DFT results

Crystal & Symmetry & Case & Method & Ionization potential [eV] \\
\hline
Na2TeO3 (sodium tellurite) & P2_1/c, monoclinic & (100) face & DFT-r2SCAN & 4.95 \\
CuGa3P2S2 & P-4m2 & (001) surface & r2SCAN+rVV10 & 6.11 \\
MgAl2O4 (magnesium aluminate) & I-4, tetragonal & (110) face & DFT-r2SCAN & 6.93 \\
Pb2SbBr (0001) surface & R-3m, rhombohedral & - & r2SCAN+rVV10 & 4.67 \\
AgCu7Ir8Re8S32 (100) surface & I-42m, tetragonal & - & DFT-r2SCAN & 4.76 \\
Cs2LaF5 (101) surface & Pnma, orthorhombic & - & DFT-r2SCAN & 6.89 \\
K2TlBi2F10 (100) surface & P2_1/c, monoclinic & - & DFT-r2SCAN & 6.65 \\
Ba3Sn4Ge2 & Pnma & (001) surface & DFT-r2SCAN & 3.23 \\
Mg9Sb4As2 & C2/m & (20-1) surface & r2SCAN+rVV10 & 3.83 \\
Zn2BeIn4Te9 (10-3) surface & C2, monoclinic & - & r2SCAN+rVV10 & 5.38 \\
Sr6BiFe(BO3)6 (3-2-12) surface & R-3, rhombohedral & - & r2SCAN+U & 5.32 \\
K2Hg(TeO3)2 (010) surface & P-1, triclinic & - & DFT-r2SCAN & 5.39 \\
Ag2S (silver sulfide) & Cmcm, orthorhombic & (010) face & DFT-r2SCAN & 6.16 \\
Cu6WO6F6 (12-32) surface & R-3, rhombohedral & - & DFT-r2SCAN & 6.56 \\
LiAlH4 (lithium aluminum hydride) & P2_1/c, monoclinic & (11-1) face & DFT-r2SCAN & 6.30 \\
Nb3O2Br2F9 (001) surface & P-1, triclinic & - & r2SCAN+rVV10 & 7.64 \\
CsSb & P21/c & (100) surface & r2SCAN+rVV10 & 2.25 \\
Fe3AlO6 (111) surface & Ia-3, cubic & - & r2SCAN+U & 6.28 \\
Sc3RhO6 (21-34) surface & R-3, rhombohedral & - & r2SCAN+rVV10 & 4.46 \\
BaZnO2 (barium zincate) & P3_121, trigonal & (01-12) face & DFT-r2SCAN & 4.48 \\
wurtzite manganese(II) oxide (10-10) surface & - & - & r2SCAN+U & 4.12 \\
Na2BeSiO4 & I-4 & (100) surface & DFT-r2SCAN & 5.09 \\
CaSc2O4 (calcium scandate) & Pnma, orthorhombic & (001) face & DFT-r2SCAN & 5.97 \\
NaSi2N3 (110) surface & Cmc2_1, orthorhombic & - & DFT-r2SCAN & 4.54 \\